Simulation summary

a mean-field microkinetic model on r2SCAN+rVV10//rev-vdW-DF2 (worse than guessing on published processes) gives thermal ALD of Cu on Cu(111) from Cu(hfac)2, then HCHO (doses: 10 Pa for 2 s then 100 Pa for 10 s, with 5 s purges, hfac: hexafluoroacetylacetonate) (remark: this model missed its lab check; the precursor already loosens a ligand as it lands; the model has no sink for the precursor's carbon, so any that stays limits growth; no growth of Cu, with solid C favoured; that may be false, as this functional puts deposition too far uphill) a net Cu growth per cycle (200 °C) of 0.016 atoms/nm², a net Cu growth per cycle (300 °C) of 0.00 atoms/nm² and a net Cu growth per cycle (400 °C) of 0.11 atoms/nm².